DFT results

compound  space group  system  functional  remark  result
Ca4PdIn (100) surface  C2/c  8.5-Å-thick slab  r2SCAN  -  work function 2.50 eV
ordered Sn0.4Ge0.6Se0.4Te0.6 (11-20) surface  R3m  8.3-Å-thick slab  PBEsol  -  ionization energy 4.65 eV
La6Sn2NO  Fm-3m  As_{N}, substituted fraction x = 1/4  mBEEF  -  density of states within about 0.4 eV of the Fermi level 0.836 states/eV per atom
LaZn2GaGe  Imm2  -  PBEsol  -  lowest optical phonon at the zone centre (negative if imaginary) 42.63 cm⁻¹
D022 niobium trialuminide  -  As_{Al} (site 1 of 2), substituted fraction x = 1/27  PBEsol  -  density of states within about 0.4 eV of the Fermi level 0.242 states/eV per atom
MnAu6Ag2 (001) surface  C2/m  16.4-Å-thick slab  PBEsol  -  work function 4.36 eV
brownmillerite-type Sr2In2O5  -  P_{O} (site 1 of 3), substituted fraction x = 1/20  PBEsol+SOC  -  net spin moment of the cell 0.999 μB; largest spin moment on one atom 0.333 μB; largest orbital moment on one atom, in size 0.000 μB
CuHg2GaSe4  I-4  Ni_{Ga}, substituted fraction x = 1/5  r2SCAN  doubtful: the moment doesn't fit the electron count, so bands are partly filled on this k-mesh  net spin moment of the cell 2.764 μB; largest spin moment on one atom 1.302 μB